Compound, Space group, Method, Result
Y6Si2SeS3, C2/m, r2SCAN, silicon electric field gradient (Vzz) 0.10 ×10²¹ V/m²; EFG asymmetry parameter η at the Si site 0.12; selenium electric field gradient (Vzz) -2.78 ×10²¹ V/m²; EFG asymmetry parameter η at the Se site 0.88
CuCrO3 (copper chromium oxide), P-1, r²SCAN+U, copper electric field gradient (Vzz) -14.2 ×10²¹ V/m²; EFG asymmetry parameter η at the Cu site 0.09; size of the Cu NMR quadrupolar coupling CQ 75.5 MHz; highest Cu NQR frequency 37.8 MHz; chromium electric field gradient (Vzz) 5.24 ×10²¹ V/m²; EFG asymmetry parameter η at the Cr site 0.91
Rb2GeTe2Se, C2/m, r²SCAN+rVV10, average Bader charge of Rb 0.80 e; average Bader charge of Ge 0.71 e; average Bader charge of Te -0.76 e; average Bader charge of Se -0.79 e
La2HfIr4Ge3 (lanthanum hafnium iridium germanide), P-4m2, r2SCAN, ⟨ε2^inter⟩ (800–2500 nm) 26